compound  space group  case  measured  theory  remark  result
Na<sub>2</sub>CaCl<sub>4</sub>  No. 12  -  -  r2SCAN+D3(BJ)  -  calculated smallest direct gap 5.917 eV
4H-zinc sulfide  -  +0.5% uniaxial strain along [0001]  unstrained ZnS (4H, P63mc): band gap = 3.85 eV  vdW-DF  -  calculated smallest direct gap 2.115 eV
SrCaPt<sub>2</sub>Ga  No. 44  -  -  r2SCAN meta-GGA  -  lattice constant a 4.244 Å; lattice constant b 5.713 Å; lattice constant c 9.249 Å; density 8.702 g/cm³; mean distance to the nearest neighbour 2.786 Å
K<sub>3</sub>ClBr<sub>2</sub>  No. 164  at 0.5 GPa  -  r2SCAN+D4  -  static dielectric constant 5
AlInGaAsP<sub>2</sub>  No. 20  -  -  DFT (PBEsol)  -  volume 23 Å³ per atom
Ga<sub>4</sub>AlBN<sub>6</sub>  No. 146  -1% uniaxial strain along [0001]  -  DFT (PBEsol)  -  lowest optical phonon at the zone centre (negative if imaginary) 160.5 cm⁻¹; mean electronic relative permittivity 5.566; long-wavelength refractive index (mean over directions) 2.359; birefringence (extraordinary less ordinary index) 0.052
BaCuSi2  R-3m  -  -  DFT (PBEsol)  -  volume 21 Å³ per atom
hexagonal Mn<sub>3</sub>Ge  No. 194  +0.8% biaxial strain in the (0001) plane  unstrained Mn3Ge (hexagonal, P63/mmc): ordered moment = 2 μB (for Mn, neutron diffraction)  LDA+SOC  -  density of states within about 0.2 eV of the Fermi level 1.574 states/eV per atom; largest spin moment on one atom 2.010 μB; largest orbital moment on one atom, in size 0.027 μB
RbK₃Na₄S₄  #107  -  -  r2SCAN meta-GGA  -  electron effective mass 0.31 electron masses
Ag<sub>2</sub>LiGaF<sub>6</sub>  No. 225  -  -  HSE06+BSE  -  binding energy of the lowest direct exciton 1.664 eV; refractive index at 589 nm with excitons 1.686
BTe  No. 42  -  -  PET-MAD-S 1.6+D3(BJ) (machine-learned potential)  -  volume 21 Å³ per atom
CaAl<sub>2</sub>Se<sub>4</sub>  No. 82  -  -  HSE06 hybrid DFT  -  elastic Debye temperature 201.1 K
Al<sub>6</sub>GaN<sub>3</sub>As<sub>4</sub>  No. 160  -  -  SevenNet-l3i5 (machine-learned potential)  -  lowest optical phonon at the zone centre (negative if imaginary) 32.87 cm⁻¹
CsKH<sub>2</sub>  No. 160  on the lattice of CsRbH2  -  DFT (PBEsol)  -  static dielectric constant 10
KAuH<sub>2</sub>  No. 166  -  -  DFT (PBEsol)  without LO-TO splitting  highest zone-center phonon 2077 cm⁻¹
LaAgOSe  No. 129  +2% uniaxial strain along [001]  -  HSE06 hybrid DFT  -  calculated band gap 2.1 eV